According to GFN1-xTB (tight binding), GeSi5N8 (Pm) (+1.6% uniaxial strain along [100], other dimensions held) has an energy relative to the unstrained cell of 2.603 meV/atom and a uniaxial stress, positive in tension of 4.485 GPa. At the MACE-MPA-0 (machine-learned potential) level, orthorhombic LiAlTaP3 (Ama2, No. 40) (applied [001]–[010] shear of +4.5%) shows an energy relative to the unstrained cell of 1.630 meV/atom and a shear stress of 0.583 GPa. At the PBEsol level, trigonal Mg2SiO4 (P-3m1, No. 164) ((10-10) plane strained biaxially by -1.5%) shows an energy relative to the unstrained cell of 3.938 meV/atom and a mean in-plane stress, positive in tension of -4.058 GPa. At the PBE level, CuPt-ordered InGaSb2 ((0001) plane strained biaxially by -2.25%) shows an energy relative to the unstrained cell of 9.779 meV/atom and a mean in-plane stress, positive in tension of -2.132 GPa. According to PET-MAD-S 1.6 (machine-learned potential), hexagonal TaNbCo6 (P-6m2, No. 187) ((0001) plane strained biaxially by +2.4%) has an energy relative to the unstrained cell of 18.43 meV/atom and a mean in-plane stress, positive in tension of 10.04 GPa. According to PET-MAD-S 1.6 (machine-learned potential), rhombohedral WTi2V2C5 (R3m, No. 160) ((0001) plane strained biaxially by +1.6%) has an energy relative to the unstrained cell of 7.116 meV/atom and a mean in-plane stress, positive in tension of 7.221 GPa. According to r²SCAN, orthorhombic InGaAs2 (Aem2, No. 39) (-1.5% [001] uniaxial strain, lateral dimensions fixed) has an energy relative to the unstrained cell of 1.843 meV/atom and a uniaxial stress, positive in tension of -1.472 GPa. At the MACE-MPA-0 (machine-learned potential) level, Ni2Pt2GeSi3 (Pm) (-1.6% uniaxial strain along [010]) shows an energy relative to the unstrained cell of 1.036 meV/atom and a uniaxial stress, positive in tension of -1.453 GPa.